Experiment gives SnCoNb (F-43m) a density of 8.54 g/cm³ (MgAgAs type, X-ray density).
Task: estimate the r2SCAN meta-GGA result for SnCoNb (space group F-43m).
Answer: mass density 8.62 g/cm3, signed distance to the hull of all other phases (positive above) -157 meV per atom and cohesive energy per atom 5.11 eV/atom